Within r²SCAN+rVV10, ordered HgAs0.75P1.25 [#1] is found to have a magnetic moment of 0.00 μB per atom. Pt2CuO3 [#66] (temperature: 300) was studied in r²SCAN+rVV10, where its share of the heat-carrying phonons' scattering that is by four-phonon collisions at 300 K by the Boltzmann equation in r2SCAN equals 12.4 % and its free path beyond which half of the heat is carried at 300 K by the Boltzmann equation in r2SCAN equals 259.6 nm.